LDA gives a (010)-oriented surface of C6 Li1 Na5 (Imm2, orthorhombic) (6.1-Å-thick slab) a conduction band minimum below the vacuum level of 1.49 eV.
optB88-vdW gives Si3GeC2O4 (C2) (remark: doubtful) an effective mass of electrons of 0.67 m_e.
PBE gives rock-salt SnAs (Fm-3m) (remark: doubtful) a density of states within about 0.4 eV of the Fermi energy of 0.352 states/eV per atom.
r2SCAN+rVV10 predicts that a (010)-oriented surface of Ni1 Pt1 Si2 (Pmc2_1, orthorhombic) (5.8-Å-thick slab) has a surface energy of 2.45 J/m².
r²SCAN predicts that diamond cubic Si (Fd-3m) has a calculated Eg of 0.78 eV. In experiments on it, the band gap is 1.1 eV (bulk).
PBE predicts that a (001)-oriented surface of wulfenite (lead molybdenum oxide) (I4_1/a, tetragonal) (6.2-Å-thick slab) has a surface energy of 0.18 J/m².
PBEsol gives neutral lithium in an interstitial position (Li_i) in ordered In0.5Ga0.5P0.5Sb0.5 (Pmm2, orthorhombic) (pure-element reservoirs, 32-atom supercell) a ΔEf of -0.35 eV.
r2SCAN+rVV10 predicts that an isolated sheet of Janus SnSSe (4L) (remark: doubtful) has a conduction band minimum below the vacuum level of 5.94 eV.
PET-OMat-S (machine-learned potential) predicts that ordered Zr0.5Ti0.5Ni4As2 (Cmmm, orthorhombic) has a formation enthalpy of -0.48 eV/atom.
PET-OMat-S (machine-learned potential) gives a (010)-oriented surface of ordered Cd0.75Zn0.25Se0.5Te0.5 (Cm, monoclinic) (8.9-Å-thick slab) a surface energy of 0.19 J/m².
rSCAN predicts that a (110)-oriented surface of zinc-blende aluminium arsenide (8.1-Å-thick slab) has a conduction band minimum below the vacuum level of 4.20 eV. Experiment gives AlAs (F-43m) an electron affinity of 3.5 eV (approximate value).
PBE gives P substituting for Te (site 2 of 3) in Cd5HgS3Te3 (P3m1) (1 in 9) a calculated highest occupied to lowest unoccupied eigenvalue gap of 0.000 eV.
PET-OMat-S+D3(BJ) (machine-learned potential) predicts that a sheet of β-InSe (P63/mmc) (1 layer) has a formation enthalpy of -0.42 eV/atom.
PBE gives a neutral S vacancy (next to 6 Mg) in Mg4ZnS5 (C2/m) (30-atom cell) a mean radial displacement of the defect's first coordination shell (positive outward) of -0.061 Å and a maximum host-atom displacement of 0.069 Å.
PBE gives a neutral titanium vacancy (VTi) in La1 Na1 O12 Sr2 Ti4 (P-42m, tetragonal) (40 atoms per supercell) a total spin magnetic moment of the cell of 4 μ_B and a maximum atom-resolved spin moment of 0.397 μ_B.
HSE06@PBE gives an isolated sheet of ordered MoS1.5Se0.5 (Pm, monoclinic) (2L) (remark: doubtful) a conduction band minimum below the vacuum level of 4.40 eV.